Task: estimate the DFT-r2SCAN result for BaCaCu10 (space group Pmmm).
Answer: states at the Fermi level 0.43 per eV per atom

Task: estimate the DFT-r2SCAN result for Sr3LaAg4 (space group P4/mmm).
Answer: states at the Fermi level 0.86 per eV per atom

Q: What does DFT-r2SCAN give for monoclinic FeRh₃Ir (space group P2₁/m)?
A: The states at the Fermi level is 0.95 per eV per atom.

Task: estimate the DFT-r2SCAN result for tetragonal Sc₄Co₃Zn (space group P4/mmm).
Answer: states at the Fermi level 0.56 per eV per atom

Task: estimate the DFT-r2SCAN result for monoclinic Sc₄SiAsSe₂ (space group P2/m).
Answer: states at the Fermi level 0.25 per eV per atom

Task: estimate the r²SCAN+rVV10 result for hexagonal La₃Au₂Sb₃ (space group P6₃/mmc).
Answer: states at the Fermi level 0.072 per eV per atom

Task: estimate the DFT-r2SCAN result for tetragonal Mn₂NiSi (space group I4̄m2).
Answer: states at the Fermi level 0.47 per eV per atom

Q: What does DFT-r2SCAN give for orthorhombic Ba₂RhIrSn₄ (space group Amm2)?
A: The states at the Fermi level is 0.43 per eV per atom.

Task: estimate the DFT-r2SCAN result for rhombohedral La₂Pd₆GeB (space group R3̄m).
Answer: states at the Fermi level 0.68 per eV per atom

Task: estimate the DFT-r2SCAN result for Mg2Zn7 (space group R-3m).
Answer: states at the Fermi level 0.25 per eV per atom

Task: estimate the r²SCAN+rVV10 result for cubic CuGaCr₄Te₈ (space group F4̄3m).
Answer: states at the Fermi level 0.082 per eV per atom

Q: What does DFT-r2SCAN give for tetragonal Ni₅SiB (space group P4/mmm)?
A: The states at the Fermi level is 0.69 per eV per atom.

Task: estimate the DFT-r2SCAN result for orthorhombic IrCu₂Zn₈ (space group Immm).
Answer: states at the Fermi level 0.25 per eV per atom

Task: estimate the DFT-r2SCAN result for monoclinic Zr₂CoPdCu (space group P2₁/m).
Answer: states at the Fermi level 0.71 per eV per atom

Q: What does DFT-r2SCAN give for tetragonal Tc₂Al (space group I4/mmm)?
A: The states at the Fermi level is 0.57 per eV per atom.

Task: estimate the DFT-r2SCAN result for cubic RhPdAuSn (space group F4̄3m).
Answer: states at the Fermi level 0.55 per eV per atom

Task: estimate the DFT-r2SCAN result for tetragonal Pd₅Zn₄In (space group P4/mmm).
Answer: states at the Fermi level 0.34 per eV per atom

Q: What does DFT-r2SCAN give for cubic Nb₁₁W₅ (space group Pm3̄m)?
A: The states at the Fermi level is 1.00 per eV per atom.

Q: What does DFT-r2SCAN give for tetragonal SrPdGe (space group I4₁md)?
A: The states at the Fermi level is 0.42 per eV per atom.

Task: estimate the DFT-r2SCAN result for cubic CuNi₅S₈ (space group F4̄3m).
Answer: states at the Fermi level 0.48 per eV per atom

Task: estimate the DFT-r2SCAN result for CaPt2SnSi (space group P4/nmm).
Answer: states at the Fermi level 0.40 per eV per atom

Q: What does DFT-r2SCAN give for tetragonal IrPd₃ (space group I4/mmm)?
A: The states at the Fermi level is 1.47 per eV per atom.

Task: estimate the r²SCAN+rVV10 result for anti-Th3P4-type Yb₄As₃.
Answer: states at the Fermi level 2.07 per eV per atom

Q: What does DFT-r2SCAN give for rhombohedral ZrMoZn (space group R3̄m)?
A: The states at the Fermi level is 0.68 per eV per atom.